Computed values

- Sn5Si7 (Cm), at 1.5 GPa: GGA-PBEsol DOS within ~0.4 eV of E_F 0.136 states/eV per atom
- MgHfIrGa (F-43m): GGA-PBEsol DOS within ~0.2 eV of E_F 0.415 states/eV per atom, mean carrier speed at the Fermi energy 4.560 10⁵ m/s
- Y2SiMoO8 (I-4), -1.2% biaxial strain in the (001) plane: r2SCAN+D3(BJ)-ATM total energy per atom referenced to zero strain 3.675 meV/atom, mean in-plane stress (negative in compression) -4.321 GPa
- BiTeCl (P63mc): PET-MAD-S 1.6+D3(BJ) (machine-learned potential) volume 32.8 A^3/atom
- Ag2PS3 (Imm2): r²SCAN DOS within ~0.2 eV of E_F 0.097 states/eV per atom
- Au2HPS4 (P1), biaxially strained by +3% in the (001) plane: r2SCAN+D3(BJ) static relative permittivity 6.2
- BeZnCd2Se4 (P-42m): PET-OMAD-S+D3(BJ) (machine-learned potential) Voigt–Reuss–Hill shear modulus 23.03 GPa, VRH Young's modulus 61.67 GPa, highest phonon frequency at q = 0 for the cell used in the calculation 465.1 cm^-1, isotropic Poisson ratio (VRH) 0.339, isotropic aggregate V_P 4.103 km s⁻¹, polycrystalline transverse sound velocity 2.025 km s⁻¹
- FeCo2PdN (P4/mmm): PBEsol+SOC DOS within ~0.2 eV of E_F 0.947 states/eV per atom, maximum local spin moment 2.717 μ_B, maximum on-site orbital magnetic moment (absolute value) 0.063 μ_B